r²SCAN+U run on Fr4Np3Si4O17 (C2/m) finished: other spins edge below the valence band top = 0.37 eV, other spins edge above the conduction band bottom = 1.45 eV
r2SCAN meta-GGA run on ScPt2ZnGa2 (P-3m1) finished: quadrupole coupling size (Zn) = 3.46 MHz, highest NQR line (Zn) = 1.04 MHz, field gradient Vzz (Ga) = 11.1 ×10²¹ V/m², field gradient's asymmetry (Ga) = 0.00, quadrupole coupling size (Ga) = 46.1 MHz, highest NQR line (Ga) = 23.0 MHz
r²SCAN+rVV10 run on AgIn5S8 (C2) finished: distance to the next valence band = 0.07 eV
r2SCAN meta-GGA run on Na3Pt9B5 (Cmcm) finished: resistivity times mean free path along worst axis = 75.5 ×10⁻¹⁶ Ω m²
r²SCAN+U run on K2TlPuF6 (P21/c) finished: mean Bader basin volume (K) = 20.3 Å³, mean Bader basin volume (Tl) = 31.7 Å³, mean Bader basin volume (Pu) = 19.4 Å³, mean Bader basin volume (F) = 18.2 Å³
r2SCAN meta-GGA run on tetragonal Cs3PaF8 (I4/mmm, no. 139) finished: distance to the next conduction band = 0.00 eV, hole mass = 36 m_e, hole density of states mass = 28 m_e, effective density of valence states at 300 K = 3.8e+21 per cm³, distance to the next valence band = 0.00 eV
r2SCAN meta-GGA run on hexagonal Mg2PtIn (P63/mmc, no. 194) finished: absorption of a small sphere in water (400 to 700 nm) = 20 μm²/μm³, absorption of a small sphere in water (700 to 1350 nm) = 6.9 μm²/μm³
r²SCAN shifted to the HSE06 gap with spin–orbit coupling run on rhombohedral Pb3I4Br2 (R-3m, no. 166) finished: calculated onset above band gap = 0.25 eV, onset of direct absorption at 10 per μm = 2.86 eV, direct absorption at 589 nm = 0.00 per μm, efficiency of an ideal solar cell 0.5 μm thick by direct absorption = 15.6 %
r2SCAN meta-GGA run on tetragonal CaZr4Rh5 (P4/mmm, no. 123) finished: mean Bader basin volume (Ca) = 13.9 Å³, mean Bader basin volume (Zr) = 13.3 Å³, mean Bader basin volume (Rh) = 23.3 Å³
r²SCAN+rVV10 run on orthorhombic Ba2InCrTe5 (Cmc21, no. 36) finished: quadrupole coupling size (Cr) = 2.19 MHz, highest NQR line (Cr) = 1.19 MHz
r2SCAN meta-GGA run on Ti3VAl2N2 (P3m1) finished: nearest neighbours (V–N) = 2.03 Å, nearest neighbours (Ti–N) = 2.06 Å, nearest neighbours (V–Al) = 2.74 Å, nearest neighbours (Ti–Al) = 2.82 Å
r²SCAN+U run on orthorhombic TaWO4 (Cmmm, no. 65) finished: field gradient Vzz (Ta) = -30.7 ×10²¹ V/m², field gradient's asymmetry (Ta) = 0.85, quadrupole coupling size (Ta) = 2353 MHz, highest NQR line (Ta) = 465 MHz, field gradient Vzz (W) = 10.5 ×10²¹ V/m², field gradient's asymmetry (W) = 0.01